- amorphous InGaZnO4 generated with a cooling rate of 270 K/ps, Ga atom (bonded to 3 O; to 4 O without the defect; 1.80 Å from the defect) at an O vacancy (charge 0; the missing O was bonded to 2 Ga and 1 Zn; nearest metals Zn at 1.6 Å, Ga at 1.8 Å, Ga at 1.8 Å, Zn at 3.2 Å and In at 3.4 Å): r2SCAN (remark: such values missed their lab check; a learned potential made the glass) ⁷¹Ga quadrupolar coupling constant C_Q 15.1 MHz, quadrupole asymmetry parameter η 0.65